Simulation summary

[r2SCAN meta-GGA] Y3CdN (No. 221): ΔEf = -1.0 eV/atom
[diffusion Monte Carlo on cohesion (with LDA's fixed nodes, against r2SCAN+rVV10)] Y(OH)2Cl (No. 11): cohesive energy correction ΔE_coh from diffusion quantum Monte Carlo = -0.03 eV/atom
[HSE06 hybrid DFT] SrPbTi2O6 (No. 107): calculated band-gap energy = 3.2 eV [experiment: Pb0.5Sr0.5TiO3 (alloy): optical gap 3.55 eV (film)]
[r2SCAN meta-GGA] tau7-Fe2Al3Si3: crystal density = 4.43 g/cm^3, energy relative to the most stable decomposition products = 15 meV per atom, cohesive energy of the solid = 4.48 eV/atom, Fermi-level density of states = 0.24 per eV per atom